DFT results

Within HISS, a neutral H interstitial defect in Sc2TiZnN (space group P4/mmm, tetragonal) (supercell size: 30 atoms) is found to have a density of states N(E) averaged over approximately EF ± 0.4 eV of 0.343 states/eV per atom.
Mn3SnGe2 (space group P6/mmm, hexagonal) was studied in vdW-DF2, where its density of states N(E) averaged over approximately EF ± 0.4 eV equals 0.662 states/eV per atom, its electron spin polarization in an energy window around EF equals -5.90 % and its largest local spin magnetic moment μ_spin equals 1.998 μB.
Within HSE06 hybrid DFT, a neutral Nb-on-In antisite in HfNbIn (space group I4mm) (27-atom cell) is found to have a density of states N(E) averaged over approximately EF ± 0.4 eV of 0.595 states/eV per atom.
Within mBEEF, a neutral Ge-on-Pd antisite defect in Ca3PdGa3Ge2 (space group P31m, trigonal) (supercell size: 54 atoms) is found to have a density of states N(E) averaged over approximately EF ± 0.4 eV of 0.255 states/eV per atom.